Within DFT-r2SCAN, the Cu_{Pt}^× defect (11-fold site) in CuPt5P (space group P4/mmm, #123) (28-atom cell, μ_i = μ_i(pure element)) is found to have a formation enthalpy of -0.01 eV.